crystal	space group	case	method	remark	result	measured
O$_{6}$P$_{4}$	P2$_{1}$/m	-	r2SCAN+rVV10	-	ΔH$_{f}$ -1.61 eV per atom	formation enthalpy -1640.1 kJ/mol (298 K)
BNTa$_{2}$	Cmcm	-	r2SCAN meta-GGA	-	net magnetic moment μ 0.00 μB per atom	-
Lu4Co7Ga	R-3m	-	r2SCAN meta-GGA	-	ΔH$_{f}$ -0.26 eV per atom	-
Ba$_{3}$Bi$_{7}$Pt$_{2}$ (20$\bar{1}$) surface	P2/m	-	r2SCAN+rVV10	-	surface energy σ 0.53 J/m^2	-
BiH$_{2}$LiO$_{4}$ (100) surface	P2$_{1}$/c	-	r2SCAN+D4	may be polar	surface energy σ 1.37 J/m^2	-
BiFeO4	P2/c	element: O	r2SCAN+U	-	surface V_O formation energy 0.42 eV	-
Ba$_{4}$Cu$_{4}$La$_{4}$O$_{23}$Ti$_{4}$	P4/mmm	-	r2SCAN+U	-	volume per atom 12.6 Å³ per atom	-
Mn$_{15}$N$_{16}$Tc	Im$\bar{3}$m	-	r2SCAN meta-GGA	-	modulus of elasticity in shear 123 GPa; Young's modulus 311 GPa	-
HSi (0001) surface	P$\bar{3}$m1	-	r2SCAN+rVV10	-	semi-local DFT electron affinity (EA) 3.08 eV; ionization potential (semilocal DFT) 5.30 eV	-
Pt$_{14}$Te$_{25}$ (0001) surface	P3	slab: large	the study of adsorption in BEEF-vdW (on RPBE's structures)	-	BEEF-vdW ensemble spread in ΔE$_{ads}$(OH) 0.19 eV; BEEF-vdW ensemble spread in ΔE$_{ads}$(OOH) 0.33 eV; spread of the binding energy difference between adsorbed OH and OOH across the BEEF-vdW ensemble 0.17 eV	-
MgO	P63/mmc	-	r2SCAN meta-GGA	-	ΔH$_{f}$ -2.93 eV per atom	MgO (NaCl type, Fm-3m): formation enthalpy -601.7 kJ/mol (298 K)
Si2BC2P	Cmc21	-	r2SCAN meta-GGA	-	modulus of elasticity in shear 190 GPa; Young's modulus 434 GPa	-